First-principles data

At the r2SCAN+rVV10 level, GeAsSe(001) [Pnna] covered by V2AlC(0001) [P6_3/mmc] shows a shortest distance across of 2.42 Å and an interface dipole of -0.101 eV.

At the r2SCAN+rVV10 with HSE06 band edges level, F-43m CdTe(110) on P-31m CdAs2O6(10-12), fit 2 shows a valence offset (film less substrate) of 3.32 eV and a conduction offset (film less substrate) of 0.387 eV.